Within PBEsol, CaNi2Si2 (I4/mmm, no. 139) is found to have a phonon resistivity ρph perpendicular to c at T = 300 K of 13.06 μΩ·cm, a phonon-limited resistivity along the c axis at 300 K of 11.66 μΩ·cm, an EPC constant λ of 0.313 and a 300 K electron mean free path of 8.253 nm. Within PBEsol, CdZnS2 (P3m1) is found to have a V/N of 21.9 Å³/atom. Within PBE, antifluorite magnesium germanide (remark: doubtful: the gap is so narrow that the bands may be crossed or inverted) is found to have a theoretical band-gap energy of 0.14 eV. Measurements on it find a band gap of 0.57 eV. Within r2SCAN, alpha-calcium (+4.5% [001]/[110] shear strain) is found to have an EPC constant λ of 0.125 and a 300 K electron mean free path of 24.49 nm. Within PBEsol, KNa2Sb (Fm-3m, no. 225) is found to have a V/N of 28.4 Å³/atom. Within r2SCAN, Hf2Pd (I4/mmm, no. 139) (remark: without LO-TO splitting) is found to have a highest-frequency Γ mode without LO–TO splitting of 174 1/cm. Within vdW-DF2, L12 ZrIr3 (Pm-3m, no. 221) is found to have a bulk modulus B of 221 GPa. Within PBEsol, InBPSb (R3m, no. 160) (remark: without LO-TO splitting) is found to have a highest-frequency Γ mode without LO–TO splitting of 681 1/cm. TiIn3N4 (Pm-3m) was studied in PBEsol, where its bulk modulus B equals 191 GPa. Within optB88-vdW, ZrNbC (R3m) (on the lattice of TiNbC) is found to have a N(E) within ~0.2 eV of EF of 0.642 states/eV per atom and an average band velocity magnitude at EF of 3.998 10⁵ m/s. B2NP (P3m1) (+1.8% shear strain between [11-20] and [1-100]) was studied in PBEsol, where its vt (polycrystal) equals 7.742 km/s and its Debye temperature ΘD from the average sound velocity equals 1233 K. Within PBEsol, ordered ScSe0.5S0.5 (P4/mmm, no. 123) is found to have a N(E) within ~0.4 eV of EF of 0.533 states/eV per atom, a maximum zone-centre phonon frequency ω_max of the modelled cell of 288.6 1/cm and an energy of mixing ΔE_mix (reference states: ScS and ScSe, both in space group Fm-3m) of 28.75 meV/atom.